Simulation summary

We ran LAK on rhombohedral BaSrSbCl (space group R3m) and found that its m_h* (harmonic average over directions) is 0.687 m₀.

We ran r²SCAN+D3(BJ) on a two-dimensional structure of monoclinic HgIrCl6 (space group C2) (1L) and found that its formation energy per atom is -0.64 eV atom⁻¹.

When substitutional As on the Te site (next to 1 Be and 3 Zn) in trigonal Be2HgZnTe4 (space group P3m1) (on 1 of 16 sublattice sites) is calculated with DFT-r2SCAN, the substitutional energy is 0.66 eV.

When Bi substituting for Si in orthorhombic SiSe2 (space group Ibam) (1 in 16) is calculated with HSE06+D3(BJ), the theoretical maximum gap around the Fermi energy is 2.222 eV and the theoretical gap between the highest occupied and lowest unoccupied levels is 0.000 eV. When undoped SiSe2 (phase not stated) is measured, the band gap is 2.4 eV.

When tetragonal Th2Pd2In(100) (space group P4/mbm) (film thickness 11.7 Å) is calculated with DFT-PBEsol, the work function is 3.20 eV.

We ran DFT-r2SCAN on substitutional Mn on the In site (site 1 of 2) in orthorhombic InSb (space group Cmcm) (Mn doping level: 8.33%) and found that its lattice parameter along the a axis is 6.069 Å, its b-axis length is 6.099 Å, its cell parameter along the c axis is 18.42 Å, its ⟨d_NN⟩ (dopant site, 8-fold coordination) is 3.266 Å and its change in cell volume per atom is -1.102 %.

When Ag substituting for Mg (site 2 of 2) in Mg3V2O8 (space group Cmce) (1 in 6) is calculated with Hartree-Fock, the total spin moment per cell is 1 μ_B and the maximum spin magnetic moment on a single atom is 0.814 μ_B.

We ran DFT-HSE06 on a (001)-oriented surface of linzhiite (FeSi2) (film thickness 15.3 Å) and found that its density of electronic states g(E) within roughly 0.2 eV on either side of the Fermi level is 0.266 states/eV per atom.

We ran DFT (LDA) on Zr8Cu (space group I4/mmm) (remark: doubtful: it includes the strain energy of another functional's geometry) and found that its formation energy per atom is 0.06 eV atom⁻¹.

When In4Al2N3P3 (space group Cm) is calculated with DFT-HSE06, the density of electronic states g(E) within roughly 0.4 eV on either side of the Fermi level is 0.064 states/eV per atom.

We ran DFT-r2SCAN on tetragonal Y5SnSe4 (space group I4/m) and found that its formation energy per atom is -1.83 eV atom⁻¹.

We ran DFT-r2SCAN on a neutral Mo vacancy (next to 3 Mo, 3 Ta and 2 Ti) in Ti2TaMo3 (space group P3m1) (36-atom cell) and found that its mean radial displacement of the defect's first coordination shell (positive outward) is -0.081 Å and its maximum host-atom displacement is 0.217 Å.